First-principles data

compound; space group; method; calculated E_gap [eV]
orthorhombic Rb2 Sb2 Si1; Ibam, no. 72; rVV10; 0.47